Calculated properties

Q: What does PBEsol give for the (11-20) surface plane of barium cobalt fluoride BaCoF6 in R-3m, no. 166 (3.6 Å film)?
A: The net magnetic moment μ is 0.1 Bohr magnetons per atom.

Q: What does HSE06 give for the (11-20) surface plane of strontium ruthenium osmium oxide SrRuOsO6 in P312, no. 149 (10.5 Å film) (remark: doubtful)?
A: The net magnetic moment μ is 0.1 Bohr magnetons per atom.

Q: What does PBEsol give for a (010)-oriented film of platinum cobalt germanide PtCoGe (about 9 Å thick (on the ordered crystal's own axes), with Ni for the outermost Co)?
A: The net magnetic moment μ is 0.0 Bohr magnetons per atom.

Task: estimate the SOGGA result for the (100) surface plane of uranium iron silicide UFe2Si2 in I4/mmm, no. 139 (7.8 Å film) (remark: doubtful).
Answer: net magnetic moment μ 0.1 Bohr magnetons per atom